Calculated properties

PuTlH2Br8 (space group P-1, #2); r2SCAN+rVV10 shifted to the HSE06 gap; zero-frequency electronic refractive index: 2.20; clamped-ion dielectric permittivity ε(∞): 4.85; real part of the complex refractive index at 589 nm: 1.98; double refraction at long wavelengths: 0.197; birefringence (λ = 589 nm): 0.249; direct absorption onset at α = 1 μm⁻¹: 1.27 eV
ThLi2Br6 (space group P-31m, #162); r2SCAN+rVV10 shifted to the HSE06 gap; zero-frequency electronic refractive index: 1.86; clamped-ion dielectric permittivity ε(∞): 3.47; real part of the complex refractive index at 589 nm: 1.90; double refraction at long wavelengths: 0.038; birefringence (λ = 589 nm): 0.042; Abbe number: 31
PbCsF5 (space group Imma, #74); r2SCAN shifted to the HSE06 gap; zero-frequency electronic refractive index: 1.49; clamped-ion dielectric permittivity ε(∞): 2.23; real part of the complex refractive index at 589 nm: 1.51; double refraction at long wavelengths: 0.046; birefringence (λ = 589 nm): 0.050; Abbe number: 42
Rb4ICl3 (space group I4/mmm); r2SCAN+rVV10 shifted to the HSE06 gap; zero-frequency electronic refractive index: 1.59; clamped-ion dielectric permittivity ε(∞): 2.52; real part of the complex refractive index at 589 nm: 1.61; double refraction at long wavelengths: 0.001; birefringence (λ = 589 nm): 0.001; Abbe number: 39
Sc2MnTeO8 (space group Cmmm, #65); r2SCAN+U shifted to the HSE06 gap; zero-frequency electronic refractive index: 2.16; clamped-ion dielectric permittivity ε(∞): 4.68; real part of the complex refractive index at 589 nm: 2.26; double refraction at long wavelengths: 0.273; birefringence (λ = 589 nm): 0.320; direct absorption onset at α = 1 μm⁻¹: 2.74 eV
UMgSr2O6 (space group P2_1/c, #14); r2SCAN shifted to the HSE06 gap + spin-orbit coupling; zero-frequency electronic refractive index: 1.94; clamped-ion dielectric permittivity ε(∞): 3.75; real part of the complex refractive index at 589 nm: 1.97; double refraction at long wavelengths: 0.013; birefringence (λ = 589 nm): 0.014; Abbe number: 34
Tb2OSeF2 (space group P6_3/m, #176); r2SCAN shifted to the HSE06 gap; zero-frequency electronic refractive index: 2.12; clamped-ion dielectric permittivity ε(∞): 4.51; real part of the complex refractive index at 589 nm: 2.19; double refraction at long wavelengths: 0.104; birefringence (λ = 589 nm): 0.126; Abbe number: 23
scheelite-type TcKO4; r2SCAN shifted to the HSE06 gap; zero-frequency electronic refractive index: 1.92; clamped-ion dielectric permittivity ε(∞): 3.68; real part of the complex refractive index at 589 nm: 1.98; double refraction at long wavelengths: 0.007; birefringence (λ = 589 nm): 0.006; Abbe number: 22
PbZnKRb (space group Amm2, #38); r2SCAN shifted to the HSE06 gap + spin-orbit coupling; zero-frequency electronic refractive index: 3.45; clamped-ion dielectric permittivity ε(∞): 11.9; real part of the complex refractive index at 589 nm: 3.67; double refraction at long wavelengths: 0.810; birefringence (λ = 589 nm): 1.921; direct absorption onset at α = 1 μm⁻¹: 0.81 eV
SrP2S6 (space group C2/c); r2SCAN+rVV10 shifted to the HSE06 gap; zero-frequency electronic refractive index: 2.31; clamped-ion dielectric permittivity ε(∞): 5.33; real part of the complex refractive index at 589 nm: 2.43; double refraction at long wavelengths: 0.043; birefringence (λ = 589 nm): 0.057; Abbe number: 14
Cr2CeCsO8 (space group C2/m, #12); r2SCAN+U shifted to the HSE06 gap; zero-frequency electronic refractive index: 1.82; clamped-ion dielectric permittivity ε(∞): 3.32; real part of the complex refractive index at 589 nm: 1.87; double refraction at long wavelengths: 0.047; birefringence (λ = 589 nm): 0.087; direct absorption onset at α = 1 μm⁻¹: 2.07 eV
Bi5O7I (space group Ibca); r2SCAN+rVV10 shifted to the HSE06 gap; zero-frequency electronic refractive index: 2.34; clamped-ion dielectric permittivity ε(∞): 5.46; real part of the complex refractive index at 589 nm: 2.44; double refraction at long wavelengths: 0.043; birefringence (λ = 589 nm): 0.056; Abbe number: 17
Pr2O2CN2 (space group P-3m1, #164); r2SCAN shifted to the HSE06 gap; zero-frequency electronic refractive index: 1.97; clamped-ion dielectric permittivity ε(∞): 3.87; real part of the complex refractive index at 589 nm: 2.01; double refraction at long wavelengths: 0.291; birefringence (λ = 589 nm): 0.320; Abbe number: 34
Tl2Ni2TeO6 (space group C2/m); r2SCAN+U shifted to the HSE06 gap; zero-frequency electronic refractive index: 2.33; clamped-ion dielectric permittivity ε(∞): 5.43; real part of the complex refractive index at 589 nm: 2.52; double refraction at long wavelengths: 0.162; birefringence (λ = 589 nm): 0.235; direct absorption onset at α = 1 μm⁻¹: 2.45 eV
GaBiCaO5 (space group C2/c, #15); r2SCAN shifted to the HSE06 gap; zero-frequency electronic refractive index: 2.00; clamped-ion dielectric permittivity ε(∞): 3.98; real part of the complex refractive index at 589 nm: 2.08; double refraction at long wavelengths: 0.040; birefringence (λ = 589 nm): 0.052; direct absorption onset at α = 1 μm⁻¹: 3.05 eV
Pm2RbF7 (space group Cmmm, #65); r2SCAN shifted to the HSE06 gap; zero-frequency electronic refractive index: 1.45; clamped-ion dielectric permittivity ε(∞): 2.09; real part of the complex refractive index at 589 nm: 1.45; double refraction at long wavelengths: 0.010; birefringence (λ = 589 nm): 0.010; Abbe number: 90